Computed values

formula & symmetry & functional & result \\
\hline
CoGeTa & F-43m & r²SCAN & maximum thickness-shear-mode (TSM) coupling coefficient k² 0.2 %; maximum effective transverse piezoelectric stress constant of a clamped thin film 0.27 C/m²; maximum harvesting FOM (e31,f)²/(ε_0ε_r) 0.3 GPa \\
Ni2FeAsO6 & R3 & r2SCAN+U & single-axis rms displacement u_rms (Ni, 0 K) 0.037 angstrom; single-axis rms displacement u_rms (Fe, 0 K) 0.038 angstrom; single-axis rms displacement u_rms (As, 0 K) 0.031 angstrom; single-axis rms displacement u_rms (O, 0 K) 0.051 angstrom \\